HSE06 ΔSCF on r2SCAN geometries predicts that the S–As complex (SSi–AsSi) in diamond cubic silicon (charge +1, atom: As with 3 Si at 2.37 Å, part of the defect) (remark: such values missed their lab check; one k-point can split like atoms by about 0.3 eV) has a core-level As 3d binding-energy shift (relative to As on Si's site at charge +1) of -1.18 eV. r²SCAN gives an O atom (bonded to 1 In, 1 Ga and 1 Zn; 2.90 Å from the defect) at an O vacancy (charge 0; the missing O was bonded to 1 Ga and 3 Zn; nearest metals Zn at 1.5 Å, Ga at 1.5 Å, Zn at 2.0 Å, Zn at 2.3 Å and Zn at 3.4 Å) in In-Ga-Zn oxide (amorphous, 1:3:6 metal atomic ratio) (remark: not checked against measurements; a learned potential made the glass; with the core hole its sign may differ) an initial-state O 1s binding-energy shift (relative to its element's mean in the defect-free film) of 0.12 eV and an initial-state O 1s binding-energy shift (relative to the same atom without the defect) of -0.10 eV. rev-vdW-DF2 predicts that AlB2-type hafnium diboride (remark: not checked against measurements) has a harmonic enthalpy of formation at 298 K of -1.037 eV/atom. r2SCAN-D4//ωB97X-D3(BJ) predicts that gaseous VCl3(NHMe) (name: trichloro(methylamido)vanadium) (remark: not checked against measurements) has a vertical electron affinity of 1.99 eV, an adiabatic electron affinity of 2.54 eV and an anion vertical detachment energy of 2.89 eV. LDA on r2SCAN+rVV10 geometries predicts that V_O at the 180° (010) DW in polar o-phase ZrO2 (Pca2_1) (Pbca-type wall (tetragonal X2⁻ mode changes sign, polar layers in register), net charge 0, defect at fractional position (0.25, 0.75, 0.25) of the nonpolar parent, O site with CN = 3, wall area 54 Å² per defect, wall migration by the shift-across path (O crosses the cation plane)) (remark: not checked against measurements) has a barrier for the wall to step through the defect (easier direction) of 0.585 eV, a barrier for the wall to step through the defect (harder direction) of 0.651 eV, a highest overall climb for the wall to pass the defect (easier direction) of 0.732 eV, a highest overall climb for the wall to pass the defect (harder direction) of 0.752 eV and a barrier for the same area of wall without the defect of 0.690 eV. r2SCAN+rVV10//rev-vdW-DF2 gives an adlayer of CH3O on the Al-terminated (110) surface of Al3Ti (supercell area of 1.4 nm²) (remark: not checked against measurements; the surface itself rearranges; at best metastable in rev-vdW-DF2) a mean formation energy per adsorbate (10.7 per nm², against CH4(g), H2O(g) and H2(g)) of -0.08 eV. scalar-relativistic ωB97M-V gives a two-atom system of uncharged N and Sb in free space (lowest state found, impact parameter b = 0, vs. Ecm) (remark: not checked against measurements) a distance of closest approach (at 1 eV) of 1.472 Å, a distance of closest approach (at 3 eV) of 1.422 Å, a distance of closest approach (at 10 eV) of 1.309 Å, a distance of closest approach (at 30 eV) of 1.144 Å, a distance of closest approach (at 100 eV) of 0.897 Å and a distance of closest approach (at 300 eV) of 0.665 Å. r2SCAN+rVV10//rev-vdW-DF2 predicts that the bond-breaking step that turns adsorbed SiF3I into adsorbed SiF2I plus fluorine adatom on Ni/Si-terminated NiSi(111) (remark: the same calculation in rev-vdW-DF2 missed its lab check; only an estimate, as no saddle converged) has an activation barrier from the adsorbed reactant of 0.32 eV and an energy of the transition state relative to the gas-phase reactant of -0.11 eV. optB88-vdW//r2SCAN+rVV10 gives the reaction Ru(EtCp)2 → C14H17Ru* + H* (by C-H scission; Ru(EtCp)2 = bis(ethylcyclopentadienyl)ruthenium) at a full inhibitor layer of 1-hexyne (bound by BuCCH → C6H9* + ½ H2; 6.1 per nm²) on clean Cu(111) surface (surface cell area 1.48 nm²) (remark: not checked against measurements; a surface atom is drawn up, over an unknown barrier; from a constrained structure, not a true saddle) a transition-state energy (relative to the separated reactants) of 3.90 eV, an activation barrier (from the adsorbed state) of 4.47 eV and a shift of the transition-state energy by the inhibitor (inhibited less uninhibited surface, each at its best site) of 3.72 eV. PBEsol on r2SCAN geometries predicts that B at an Ta site in a-Ta2N (averaged over sites) (remark: not checked against measurements; a learned potential made the glass) has a substitution energy (against bulk B and bulk Ta) of 1.31 eV. HSE gives Pca2₁ HfO2 with Zr on 75% of cation sites, the dopants filling neighbouring cation planes one after another along a (fully relaxed Zr24Hf8O64 supercell, single-domain, x_1 along the long axis and x_3 along P, with P referenced to fluorite) (remark: not checked against measurements) a piezoelectric constant d33 of -1.7 pm/V, a piezoelectric constant d31 of -4.1 pm/V, a piezoelectric constant d32 of -2.2 pm/V, a piezoelectric constant d15 of -3.7 pm/V, a piezoelectric constant d24 of 6.7 pm/V and a piezoelectric constant d33,f of a clamped film (along c) of -3.44 pm/V. GGA-PBEsol predicts that a (111) SrTiO3/SrZrO3 perovskite SL (period of 3 + 1 cation planes, relaxed to zero stress, P-1, pseudocubic frame with a ≤ b ≤ c) (remark: the same calculation in PBEsol on the r2SCAN+rVV10 structure missed its lab check) has an optical permittivity along a of 5.82, an optical permittivity along b of 5.78 and an optical permittivity along c of 5.82. RPBE//rev-vdW-DF2 predicts that the elementary step acac* → CH3C(O)CHC(CH2)O* + H* on the (321) surface of molybdenum (acac: acetylacetonate) has an activation barrier from the adsorbed reactant of 0.53 eV. transition-state theory on optB88-vdW//r2SCAN+rVV10 predicts that (cyclopentadienyl)tris(dimethylamido)hafnium adsorbed on a full inhibitor layer of butyltrihydroxysilane (bound by Si(nBu)(OH)3 + NH2* → SiC4H11O3* + NH3; 3.4 per nm²) on amorphous Si3N4, surface groups: 4.3 NH2/nm² + 4.3 NH/nm² (surface cell area 1.16 nm²) (remark: not checked against measurements; one patch of a glass that a learned potential made; the slab has a lower form; with estimated vibrations) has a log10 of the rate constant of molecular desorption in s⁻¹ (150 °C) of 8.1, a log10 of the rate constant of molecular desorption in s⁻¹ (250 °C) of 10.2 and a log10 of the rate constant of molecular desorption in s⁻¹ (350 °C) of 11.6. CCSD(T)//ωB97X-D3(BJ) gives the polar dissociation of an isolated BH2(SiH3) molecule to BH2⁺ and SiH3⁻ by electron impact (remark: not checked against measurements) a thermochemical threshold energy at 0 K of 10.48 eV. r²SCAN predicts that an In atom (with a share of the trapped electrons; neighbours O at 2.13, 2.19, 2.21 and 2.34 Å; nearest metal Ga at 2.72 Å; 2.93 Å from the defect) at interstitial H (charge -1; as a hydroxyl; nearest metals Zn at 2.4 Å, In at 2.5 Å, In at 2.5 Å, In at 2.6 Å and In at 2.9 Å) in In-Ga-Zn oxide (amorphous, 2:3:1 metal atomic ratio) (remark: not checked against measurements; a learned potential made the glass; metals trap two of the electrons, and in HSE06 such forms are almost never as stable as charge +1; includes a lasting rearrangement of the glass; without the cell's charged background, about 0.2 eV higher per unit of positive charge; with the core hole its sign may differ) has an initial-state In 1s binding-energy shift (relative to its element's mean in the defect-free film) of 0.12 eV and an initial-state In 1s binding-energy shift (relative to the same atom without the defect) of 0.15 eV. PBE0-D3(BJ) predicts that gaseous CrO2(OtBu)2 has a shortest Cr-O distance (centre to ligand) of 1.554 Å, a longest Cr-O distance (centre to ligand) of 1.725 Å, an intrinsic atomic orbital charge on the central Cr of 1.50 e and a Bader charge on the central Cr of 2.19 e. PBE0-D4//rev-vdW-DF2 predicts that solid Ti(C11H23N2)2Cl2 (C11H23N2 has SMILES CCCCC(=NC(C)C)[N-]C(C)C) (molecular crystal, space group Pccn, 4 formula units per primitive cell) (remark: the same calculation in rev-vdW-DF2 missed its lab check on differences between like compounds) has a static sublimation energy (no vibrations) of 137.3 kJ/mol, a sublimation enthalpy at 298 K (estimated as the static energy minus 2RT) of 132.4 kJ/mol and a D4 dispersion part of the static sublimation energy of 143.2 kJ/mol. ωB97M-V/SMD//B3LYP-D4 predicts that the first intermediate in the aqueous cleavage of the Si-N bond of Si(NH2)F2-NH2 (a cluster model of silicon nitride) by acid hydrolysis with H3O⁺ (3 further explicit waters, etchant at 1 mol/L, associative path; at this point: adduct) has a Si-N Wiberg bond order (bond to the leaving group) of 0.47, an intrinsic atomic orbital charge on the central Si of 1.93 e, an intrinsic atomic orbital charge on the leaving N of -0.77 e and a Si-O Wiberg bond order (new bond) of 0.48. DD-r2SCAN predicts that a Si vacancy (VSi) in zircon-type hafnium silicate (ground-state configuration in each charge state) (remark: a doubtful state; not checked against measurements) has a transition level above valence band (-1/-4) of 3.83 eV, a pressure coefficient of the transition level's height above the valence band (-1/-4) of 6 meV/GPa and a pressure coefficient of the transition level's depth below the conduction band (-1/-4) of 19 meV/GPa. r2SCAN+rVV10 gives tricarbonyl(1,3-cyclohexadiene)ruthenium adsorbed on amorphous SiO2 with 4.1 Si-CH3 per nm² (intact molecule, surface coverage 0.69 nm^-2) (remark: one small patch, and a learned potential made the glass) a deformation energy of the surface of 0.01 eV, a deformation energy of the adsorbate of 0.01 eV, an interaction energy of the deformed adsorbate and surface of -0.61 eV and a nonlocal dispersion term of the adsorption energy of -0.43 eV. PBE0-D3(BJ) gives the gas-phase reaction TeCl(NCO) → TeCl + NCO a Te-N distance to the leaving ligand in the reactant of 1.999 Å, a total Wiberg-Mayer bond order to the leaving ligand of 0.81, a relaxed force constant of the bond that breaks of 217 N/m, a Bader charge on the leaving ligand in the reactant of -0.55 e and an electronic dissociation energy to unrelaxed fragments of 276 kJ/mol. harmonic transition-state theory on optB88-vdW//rev-vdW-DF2 predicts that the reaction Rh(Cp)* + O* → Rh* + cyclo[CH(O)CHCHCHCH]* on Rh(211) (remark: the same calculation in rev-vdW-DF2 missed its lab check on barriers; the saddle is only one stage's, and another may be higher; a much lower path may exist; DFT didn't follow the whole path) has a log10 of the forward rate constant in s⁻¹ (200 °C, per site at unit coverages) of -10.6, a log10 of the forward rate constant in s⁻¹ (300 °C, per site at unit coverages) of -6.4, a log10 of the forward rate constant in s⁻¹ (400 °C, per site at unit coverages) of -3.5 and a log10 of the backward rate constant in s⁻¹ (300 °C, per site at unit coverages) of 3.2. r2SCAN+rVV10//rev-vdW-DF2 predicts that the reaction Ru(EtCp)* → Ru* + (EtCp)* on Ru(0001) (remark: this method puts whole depositions too far uphill) has a reaction energy (each species adsorbed separately) of -0.04 eV.